Calculated properties

Mg2Zn3Se4Te in R3m; SevenNet-l3i5 (machine-learned potential); bulk modulus K: 47 GPa
Mg2Y in I41/amd; DFT-PBEsol; bulk modulus K: 40 GPa
triclinic NbTaFeS$_6$ in P1; HSE06+D3; bulk modulus K: 45 GPa
Al2Se2S3 in C2/m; r2SCAN+D3(BJ); bulk modulus K: 24 GPa
tetragonal PbMg$_4$Ba$_4$Ge$_3$ in I4mm; DFT-r2SCAN; bulk modulus K: 34 GPa
hexagonal Ni$_6$VGe$_6$ in P6/mmm; PET-OMat-S (machine-learned potential); bulk modulus K: 145 GPa
monoclinic HgInAuAg$_5$Mg$_4$ in P2/m; DFT-PBEsol; bulk modulus K: 83 GPa
monoclinic K$_2$RbFrBrCl$_3$ in Pm; DFT-PBEsol; bulk modulus K: 16 GPa
cubic RhSrAs in P2$_1$3; MACE-MPA-0 (machine-learned potential); bulk modulus K: 74 GPa
rhombohedral Ni$_6$Ti$_7$ in R$\bar{3}$m; MEAM (force field); bulk modulus K: 136 GPa
orthorhombic GaRhYCa in Amm2; PET-OMAD-S (machine-learned potential); bulk modulus K: 59 GPa
monoclinic TiZrB in Cm; DFT-r2SCAN; bulk modulus K: 137 GPa